Calculated properties

formula, case, theory, remark, result
gas-phase dissociation ZnMe(NEtMe) → ZnMe + NEtMe, -, CCSD(T)//ωB97X-D3(BJ), not checked against measurements, bond dissociation energy D_0 3.26 eV
monoclinic HfO₂, "Ruᵢ, charge +1, spin 1/2, about Ci symmetry, nucleus: O with 4 Hf at 2.15 to 2.28 Å, 2.67 Å from the atom with the most spin, mean of 2 alike", r2SCAN on HSE06 geometries, in a test radical the isotropic part was over 25% off the all-electron value, ¹⁷O isotropic hyperfine coupling constant -47.6 MHz; A_dip(¹⁷O) (A∥ = A_iso + 2A_dip) -8.70 MHz
gaseous Ni(EtCp)(OH), name: (ethylcyclopentadienyl)(hydroxo)nickel, B2GP-PLYP-D3(BJ)//ωB97X-D3(BJ), not checked against measurements; the double hybrid and the other functionals disagree, vertical electron affinity (VEA) 1.30 eV; adiabatic electron affinity 1.68 eV; anion vertical detachment energy 2.28 eV
gaseous TaHF2, name: difluorohydridotantalum, CCSD(T)//ωB97X-D3(BJ), not checked against measurements; a ground state's spin is unsure, vertical IP 8.41 eV; adiabatic ionisation potential (AIP) 8.16 eV; vertical electron affinity (VEA) 0.92 eV; adiabatic electron affinity 0.96 eV